r²SCAN run on Mo₂Ta₂AsP₃ (Cm), neutral v_Mo (site 1 of 2), supercell size: 24 atoms finished: mean outward shift of the defect site's first shell of neighbours = -0.046 Å, largest shift of a host atom = 0.114 Å
GGA-PBE run on CdHgSeTe (R3m), (11-20) surface, 9.1 Å thin film finished: mean distance to the nearest neighbour = 2.694 Å, distance between the film's outermost nuclei = 7.666 Å, shortest distance between two atoms = 2.632 Å
r²SCAN run on PtZrSi₂ (Pmn2₁), (100) surface, 8.1 Å thin film finished: work function = 4.1 eV
GGA-PBE run on Zr₂Hf₃N₅ (C2/m), (100) surface, 9.3 Å thin film finished: work function = 3.9 eV